Computed values

amorphous InGaO_x (In/Ga = 1/1), In atom (with a share of the trapped electrons; neighbours O at 2.11, 2.19, 2.30 and 2.46 Å; nearest metal In at 2.93 Å; 3.68 Å from the defect) at interstitial H (charge -1; as a hydroxyl; nearest metals Ga at 2.3 Å, In at 2.5 Å, In at 2.7 Å, In at 2.7 Å and In at 2.9 Å) by HSE06 ΔSCF on r2SCAN geometries (remark: not checked against measurements; a learned potential made the glass; metals trap two of the electrons, and in HSE06 such forms are almost never as stable as charge +1; without the cell's charged background, about 0.2 eV higher per unit of positive charge) -> indium 3d core-level binding energy minus its mean value in the film without defects -0.68 eV
thiophene adsorbed on bare Ge(100), with buckled dimers (p(2×2)), 0.78 intact molecules per nm² by ωB97M-V//r2SCAN+rVV10 (remark: the same calculation in r2SCAN+rVV10 missed its lab check) -> E_slab+ads − E_slab − E_ads,free -1.32 eV
TaCl₅ on clean monoclinic ZrO₂(1̄11), 0.75 intact molecules per nm² by r2SCAN+rVV10 (remark: not checked against measurements) -> E_slab+ads − E_slab − E_ads,free -3.43 eV
2D In₂S₃ monolayer of the α-In₂Se₃ structure type, uniform polarization reversal at fixed lattice by r2SCAN+rVV10 (remark: not checked against measurements; rough) -> barrier out of a deeper well on the path 49 meV per 5-atom cell
amorphous SiO2 with 4.1 OH per nm², H2O adsorbed on a full inhibitor layer of benzotriazole (bound by benzotriazole + OH* → C6H4N3* + H2O; 2.1 per nm²), 1.45 nm² cell by HSE06-D3(BJ)//r2SCAN+rVV10 (remark: r2SCAN+rVV10 missed its lab check on layers' densities and losses; one patch of a glass that a learned potential made; the slab has a lower form) -> E_ads of the molecule (negative = bound) -0.63 eV
O vacancy in a sandwich of monoclinic HfO₂(010) between W(110) electrodes, N = 9.4×10¹³ cm⁻², m-HfO₂ site coordinated to 3 Hf, 7.0 Å from the electrode's outermost plane at interface 2 by r²SCAN (remark: one site in one model; includes a wider rearrangement of the stack; not checked against measurements) -> defect formation energy, EF set by the metal electrode, μ from the total energy of the O₂ molecule 6.83 eV, ΔE(O at this site → O interstitial inside the metal electrode), negative if downhill 7.12 eV, interface segregation energy of O from this site, nearer interface (negative if favourable) 2.41 eV
the gas-phase dissociation Ti(NHMe)(OMe)3 → Ti(NHMe)(OMe)2 + OCH3 by ωB97M-V//ωB97X-D3(BJ) (remark: not checked against measurements) -> BDE at 0 K 3.89 eV
the fcc Al(111) / Si-terminated fluorite NiSi2(111) junction, listed from the bottom up, matched at 13:7 surface cells, strained by up to 0.5%, each crystal's close-packed rows turned from the last one's by 5° by RPBE (remark: the same calculation in r2SCAN missed its lab check; an idealized interface) -> Wad of the Al/NiSi₂ interface with Al below 1.22 J/m²
aqueous oxidation of the Si-Si bond of SiH-Si under the dimer of a nine-atom cage cut from Si(100) and capped with H (a cluster model of silicon) by HO2⁻, with 3 extra water molecules treated explicitly, 1 mol L⁻¹ etchant, oxidation via a multistep mechanism by ωB97M-V/SMD//B3LYP-D4 (remark: this method missed its lab check; the change with temperature is unreliable) -> ΔG‡ at 80 °C (maximum rise in G from the reactants or any prior minimum) 55.0 kJ/mol, log10 of the Eyring rate constant per bond (s⁻¹) at 80 °C and 1 M etchant 4.7
am-InGaZnO₄, Ga atom (bonded to 4 O; 2.69 Å from the defect) at interstitial H (charge +1; as a hydroxyl; nearest metals Zn at 2.3 Å, Zn at 2.4 Å, Zn at 2.5 Å, In at 2.5 Å and In at 2.7 Å) by HSE06 on r2SCAN geometries (remark: such values missed their lab check; a learned potential made the glass) -> C_Q (e²qQ/h) of ⁷¹Ga 17.4 MHz
gas-phase reaction Hf(iPr)(NMe2)3 → HfH(NMe2)3 + propene by PBE0-D3(BJ) (remark: not checked against measurements) -> ΔrH(298 K) 108.7 kJ/mol, reaction entropy at a temperature of 298 K and a pressure of 1 bar 166 J/(mol K)
diffusion of the Al self-interstitial along the metastable form of the coincidence interface of IrAl(110) with O-terminated α-quartz SiO2(0001), 10:6 surface unit cells, twist angle 0°, in-plane strain in SiO₂ of 1.4% and -0.6% by RPBE (remark: the same calculation in r2SCAN missed its lab check; an idealized interface; the clean interface may be only metastable) -> migration energy barrier in the [001] direction 1.91 eV, migration energy barrier in the [11̄0] direction 1.94 eV, lowest-direction migration energy relative to bulk 1.41 eV, migration barrier in the easiest direction minus the bulk's, plus the segregation energy -8.08 eV
substitutional Hf at a top-layer Si site of the Si-terminated TaSi₂(101̄2) surface by rev-vdW-DF2 -> vertical offset of Hf above the highest atoms of the clean substrate 0.42 angstrom, Hf off-centering distance 0.65 angstrom, shortest Hf–Si distance 2.63 angstrom, shortest Hf–Ta distance 2.77 angstrom, Bader net atomic charge Q(Hf) 0.77 e, greatest distance moved by a host atom 0.18 angstrom
amorphous InGaO_x (In/Ga = 3/1), O atom (bonded to 4 In; 2.82 Å from the defect) at interstitial H (charge +1; as a hydroxyl; nearest metals In at 2.5 Å, In at 2.7 Å, In at 2.7 Å, In at 2.9 Å and In at 3.0 Å) by LAK on r2SCAN geometries (remark: such values missed their lab check; a learned potential made the glass; includes a lasting rearrangement of the glass) -> ¹⁷O NMR quadrupolar coupling parameter C_Q 2.15 MHz
formation of [VOF₄(OH)]²⁻(aq) and H⁺(aq) from [VOF₄(H₂O)]⁻(aq) by PBE0-D3(BJ)/SMD//B3LYP-D4 with no outer waters and a literature proton hydration energy (remark: the same calculation in ωB97M-V/SMD missed its lab check; the method's mean absolute error on like measurements is 4.1 log units) -> pKa (25 °C) 14.9
amorphous In-Ga-Zn-O (In:Ga:Zn = 2:1:1), O atom (bonded to 2 In and 1 Zn; to 3 In and 1 Zn without the defect; 2.98 Å from the defect) at interstitial H (charge +1; as a hydroxyl; nearest metals Ga at 2.5 Å, In at 2.6 Å, In at 2.6 Å, Zn at 2.8 Å and In at 2.9 Å) by r²SCAN (remark: not checked against measurements; a learned potential made the glass; without the cell's charged background, about 0.2 eV higher per unit of positive charge; with the core hole its sign may differ) -> O 1s XPS binding energy shift (initial-state approximation) referenced to the mean of all O sites in the defect-free film -0.74 eV, initial-state chemical shift of the O 1s XPS binding energy from the same atom's defect-free value -0.68 eV